Computed values

rev-vdW-DF2//r²SCAN+rVV10 gives the reaction GeH4(g) → GeH3* + H* (dissociative adsorption) at two neighbouring rebonded atoms at a step's foot (bare Si and bare Si) on clean Si(001)-2×1 with rebonded SB steps (4.73 nm² cell) (remark: r2SCAN+rVV10 missed its lab check on barriers; a structure isn't fully relaxed; its electronic state is in doubt; the steps were kept buckled, though a level form with spins is lower in some methods) a reverse barrier of 2.00 eV. ωB97M-V//PBE0-D3(BJ) gives the gas-phase reaction SbH2(OEt) → SbH3 + MeCHO (remark: not checked against measurements) a HTS − H_reactants at 298 K, single step of 225.4 kJ mol⁻¹, a Gibbs free energy of activation at 298 K and 1 bar (one step) of 226 kJ mol⁻¹, a Gibbs free energy of activation at 500 K and 1 bar (one step) of 225 kJ mol⁻¹ and a Gibbs free energy of activation at 700 K and 1 bar (one step) of 225 kJ mol⁻¹. HSE06 on r²SCAN geometries gives interstitial H at the I2 stacking fault on (0001) in In1 N1 (space group P6_3mc, hexagonal) (charge +1) (remark: not checked against measurements) a minimum segregation energy over sites in the planar fault, for the side of the polar fault on which the defect has the lower energy, negative if bound to the fault of -0.018 eV and a dopant segregation energy at the most favorable site near the fault, taken from the side of the polar fault with the lower dopant energy, negative values meaning segregation is favored of -0.028 eV. CCSD(T) with measured sublimation enthalpies and rev-vdW-DF2's formation energy of the solid predicts that the reaction Al(CH3CH(CH2)CH3)3(g) + IrH(PF3)4(g) → IrAl(s) + 3 CH3C(CH2)CH3(g) + 4 PF3(g) + 2 H2(g) has a heat of reaction at 298 K (ΔH) of 2.62 eV. r²SCAN with HSE06 band edges predicts that interstitial hydrogen in ferroelectric orthorhombic HfO2 (remark: a lower state may be missing) has a most positive stable charge of 1 e and a minimum stable charge q_min of -1 e. r²SCAN+rVV10//rev-vdW-DF2 gives CH2CNHC adsorbed on the Ru(0001) surface (remark: the same calculation in rev-vdW-DF2 missed its lab check) a formation energy w.r.t. CH4(g) + NH3(g) + H2(g) of 3.40 eV. PBE0-D3(BJ) predicts that gaseous [GaMe2F]2 has a R(Ga-C), central atom-ligand of 1.940 Å, a R(Ga-F), central atom-ligand of 1.954 Å, an intrinsic atomic orbital charge on the central Ga of 1.10 e, a net Bader charge on the Ga center of 1.57 e and a r(M···M) between the two central atoms of 2.999 Å. HSE06 on r²SCAN geometries predicts that the recoil ejection of SiF from the surface of β-Si3N4(0001) with 6.0 F and 6.0 NH per nm² (kick along the outward normal to the group SiF as a whole, which has 3 Si-N bonds to the surface and whose Si lies 1.28 Å below the highest atom, 1.50 nm² cell at 0 K) (remark: not checked against measurements) has an E_removal (neutral SiF to infinite separation, unrelaxed) of 13.37 eV. HSE06 gives Mg5Tl2 (space group Ibam) (r2SCAN structure, axes c < a < b) a ballistic conductance per unit area across the (001) plane of 0.438 ×10¹⁵ S/m², a ballistic conductance per unit area across the (100) plane of 0.427 ×10¹⁵ S/m², a ballistic conductance per unit area across the (010) plane of 0.478 ×10¹⁵ S/m², a ballistic conductance per unit area across the (110) plane of 0.452 ×10¹⁵ S/m², a ballistic conductance per unit area across the (101) plane of 0.451 ×10¹⁵ S/m² and a ballistic conductance per unit area across the (011) plane of 0.444 ×10¹⁵ S/m². transition-state theory on r²SCAN+rVV10 predicts that the reaction BuSH → SBu* + H* (by S-H scission, opening one of the surface's Si-Ge bonds; BuSH = butanethiol) on Si0.5Ge0.5(100), with OH on each dimer's Si and H on its Ge, on alternate sides of the row (1.22 nm² cell, gas at 10 Pa) (remark: this method missed its lab check on sticking probabilities; one random arrangement of the alloy; the product can fall back, so it assumes a further step that takes 1 s) has a log10 of net reaction events per site per second at 150 °C, disregarding competing reactions of -8.5, a log10 of net reaction events per site per second at 250 °C, disregarding competing reactions of -7.1, a log10 of net reaction events per site per second at 350 °C, disregarding competing reactions of -7.5 and a log10 of net reaction events per site per second at 450 °C, disregarding competing reactions of -8.3. r²SCAN+rVV10 predicts that a full inhibitor layer of (dimethylamino)trimethylsilane (bound by SiMe3(NMe2) + H* → SiC3H9* + C2H7N) on amorphous WO3 with 4.1 × 10¹⁴ OH/cm² (model of W native oxide) (1.46 nm² cell, 2.7 molecules per nm²) (remark: one patch of a glass that a learned potential made; sensitive to the site) has a diameter of the largest gap after removing the most weakly bound molecule of 5.0 Å, a vdW surface coverage fraction of 0.82, a largest opening diameter of 2.3 Å and a mean height of the topmost atoms of the molecules above the surface of 3.4 Å. LAK gives La1 Ni4 Si1 (space group Cmmm, orthorhombic) (r2SCAN structure, axes c < a < b) a ballistic conductance per unit area across the (001) plane of 0.609 ×10¹⁵ S/m², a ballistic conductance per unit area across the (100) plane of 0.494 ×10¹⁵ S/m², a ballistic conductance per unit area across the (010) plane of 0.660 ×10¹⁵ S/m², a ballistic conductance per unit area across the (110) plane of 0.552 ×10¹⁵ S/m², a ballistic conductance per unit area across the (101) plane of 0.564 ×10¹⁵ S/m² and a ballistic conductance per unit area across the (011) plane of 0.643 ×10¹⁵ S/m². HSE06 on r²SCAN geometries gives an O atom (bonded to 3 Ga and 1 Zn; 3.45 Å from the defect) at an O vacancy holding one H (charge -1; as H on metal; the missing O was bonded to 3 Ga; nearest metals Ga at 1.4 Å, Zn at 2.0 Å, Ga at 2.3 Å, Zn at 3.0 Å and Ga at 3.2 Å) in a-InGaZnO (In:Ga:Zn = 1:2:1) (remark: such values missed their lab check; a learned potential made the glass; metals trap two of the electrons, and in HSE06 such forms are almost never as stable as charge +1; the sign means little, as η is near 1) a nuclear quadrupole coupling constant C_Q of ¹⁷O of -2.28 MHz. r²SCAN gives a free-standing 1.27 nm diameter [110] nanowire of Mo (space group Im-3m) (36 atoms per repeat, 300 K, current along the wire) (remark: not checked against measurements; the k-mesh may miscount a channel) a ballistic conductance of 13.3 G₀, a specific ballistic conductance Gb/A of 0.814 ×10¹⁵ S/m², a ballistic conductance per area normalized to the bulk value of 0.708 and an electrical conductivity normalized to the bulk value for the same constant relaxation time of 0.263. r²SCAN on r²SCAN+rVV10 geometries predicts that an O atom (bonded to Mo, and to Mg of the surface; O-Mo 1.72 Å, O-surface Mg 2.13 Å) of intact adsorbed MoO2Cl2 on bare MgO(100) surface (coverage 0.71 per nm²) (remark: a bond of the surface opens) has a net Bader charge of the oxygen atom in the ground state of -0.93 e. LAK on r²SCAN geometries gives an In atom (bonded to 6 O; 2.44 Å from the defect) at interstitial H (charge +1; as a hydroxyl; nearest metals In at 2.4 Å, In at 2.4 Å, In at 2.8 Å, In at 2.9 Å and In at 3.3 Å) in amorphous In2O3 (remark: such values missed their lab check, which had only other elements; a learned potential made the glass) a ¹¹⁵In NQCC (C_Q) of -98 MHz.